Calculated properties

Q: What does ωB97X-D3(BJ) give for gaseous InH2(NH2)⁻ (doublet, anion of: amidodihydridoindium)?
A: The In-H distance (center to ligand) is 1.789 Å, the In-N distance is 2.144 Å, the H-In-H angle is 113 degrees and the H-In-N angle is 107 degrees.

Q: What does PBE0-D3(BJ) give for gaseous InH2(NiPr2)?
A: The In-H distance (centre to ligand) is 1.713 Å, the In-N distance (centre to ligand) is 2.024 Å, the intrinsic atomic orbital charge on the central In is 0.63 e and the Bader charge on the central In is 1.22 e.